crystal	system	functional	remark	dTS(Ru-C), breaking bond [Å]	magnitude of the imaginary frequency at the transition state in the rigid-slab approximation [1/cm]	net QTAIM charge on the adsorbate in the transition state [e]	zero-point energy correction to the forward activation energy [eV]
reaction Ru(CH2CHCHCH2)(PhEt)* → Ru(CH2CHCHCH2)* + PhEt* on Ru(0001) precovered with 1.3 PhEt per nm²	1.59 nm² cell, PhEt: ethylbenzene	rev-vdW-DF2	an earlier saddle may be higher	2.87	20	-0.57	-0.03
Ru(CO)4* → Ru(CO)3* + CO* on Al-terminated RuAl(100)	-	rev-vdW-DF2	it probably has a faster way to split	2.36	94	-1.88	-0.01